Simulation summary

crystal & case & method & remark & result \\
\hline
homonuclear pair of neutral rubidium atoms in isolation & pair energy minus the sum of the isolated-atom energies, lowest state found & scalar-relativistic MP2 & not checked against measurements & energy relative to the separated atoms at R = 3.5 Å -0.189 eV \\
amorphous oxide with a metal composition of In:Ga:Zn = 2:2:1 & O atom (bonded to 2 In, 1 Ga and 1 Zn at 1.92 to 2.26 Å), undefected host, quenched structure no. 7 & HSE06 on r2SCAN geometries & such values missed their lab check; a learned potential made the glass & ¹⁷O quadrupolar coupling constant C_Q 1.89 MHz \\
α-AlF3(01-12) plus one AlF3 unit & ligand transfer F* + BCl3 → Cl* + BFCl2, which hands Cl to the added Al atom (originally bonded to 5 F), A = 1.92 nm² per surface cell & transition-state theory on rev-vdW-DF2//r2SCAN+rVV10 & r2SCAN+rVV10 missed its lab check on barriers; a higher saddle may lie on the way; much of the barrier may be the way back from a partly reacted state; the barrier may be largely the molecule's release from another site & lg(r/s⁻¹) per free surface site at 150 °C, starting from the gas at a pressure of 1 Torr -3.1; lg(r/s⁻¹) per free surface site at 250 °C, starting from the gas at a pressure of 1 Torr -2.3; lg(r/s⁻¹) per free surface site at 350 °C, starting from the gas at a pressure of 1 Torr -1.7; log10 k (k in s⁻¹) at 150 °C, starting from the adsorbed state 0.6; log10 k (k in s⁻¹) at 250 °C, starting from the adsorbed state 3.0; log10 k (k in s⁻¹) at 350 °C, starting from the adsorbed state 4.6 \\
amorphous oxide with a metal composition of In:Ga:Zn = 2:1:2 & O atom (neighbours Ga at 1.81 Å (which has 4 O), Ga at 1.88 Å (5 O), Zn at 1.93 Å (5 O)), quenched, defect-free, sample ID 3, 1 eV broadening applied, energy calibrant: measured ZnO peak & r2SCAN with a full core hole & not checked against measurements; a learned potential made the glass & O K-edge absorption cross section at the 1st of 3 peaks 1.20 Mb; maximum cross-section σ_max of O K-edge absorption peak 2 of 3 0.86 Mb; O K-edge NEXAFS cross section at the 3rd of 3 maxima 0.36 Mb \\